{"formula": "intermetallic Mg3YCu3", "case": "(0001) thin film, film thickness ~9 Å, plane indexed on the ordered lattice, Cd replacing the outermost Mg atoms", "xc": "DFT-PBEsol", "vacuum work function [eV]": 3.92}
{"formula": "chalcopyrite cadmium germanium phosphide", "sg": "I-42d", "case": "Se-on-P substitution, 1 in every 16 substituted", "xc": "BEEF-vdW", "remark": "doubtful: it includes the strain energy of another functional's geometry", "substitution energy [eV]": 0.24}